Calculated properties

r²SCAN+rVV10 run on C7H7BN2O [P21/c] finished: EFG V_zz (B) = 2.76 ×10²¹ V/m², B quadrupolar asymmetry parameter η_Q = 0.35, magnitude of e²qQ/h at the B site = 2.71 MHz, highest ν_NQR(B) = 1.38 MHz, EFG V_zz (O) = 10.1 ×10²¹ V/m², O quadrupolar asymmetry parameter η_Q = 0.37
r2SCAN meta-GGA run on ZnSnP2 [P-4m2] finished: EFG V_zz (Zn) = 0.43 ×10²¹ V/m², Zn quadrupolar asymmetry parameter η_Q = 0.00, magnitude of e²qQ/h at the Zn site = 1.26 MHz, highest ν_NQR(Zn) = 0.377 MHz, EFG V_zz (Sn) = -0.62 ×10²¹ V/m², Sn quadrupolar asymmetry parameter η_Q = 0.00